PET-MAD-S 1.6 (machine-learned potential) gives Sn3SSe2 (Immm) a shear modulus (VRH average) of 15.75 GPa, a modulus of elasticity (Hill average) of 42.85 GPa, a Voigt-Reuss-Hill Poisson ratio ν_VRH of 0.361, a polycrystalline longitudinal sound velocity of 3.561 km/s, a speed of sound (shear waves, polycrystal) of 1.662 km/s and a Debye temperature (elastic) of 186.8 K.